Computed values

We ran PBEsol on r2SCAN geometries on dissolved Re in tungsten silicide (WSi2) (I4/mmm, #139) (rich limits from the elemental reference phases or the onset of spontaneous vacancy formation, neglecting secondary compound phases) (remark: not checked against measurements; may not be converged with the cell's size; this route is in doubt) and found that its activation energy for interstitial diffusion at equilibrium under W-rich conditions, referenced to the most stable site is 9.45 eV and its activation energy for interstitial diffusion at equilibrium under Si-rich conditions, referenced to the most stable site is 10.78 eV.

When dissolved Li in TaN (P-6m2) (rich limits set by the pure elements or spontaneous vacancies, ignoring other compounds) is calculated with RPBE on r2SCAN geometries (remark: not checked against measurements; a structure wasn't relaxed in its final electronic state), the activation energy for interstitial diffusion at equilibrium under Ta-rich conditions, referenced to the most stable site is 6.60 eV and the activation energy for interstitial diffusion at equilibrium under N-rich conditions, referenced to the most stable site is 8.49 eV.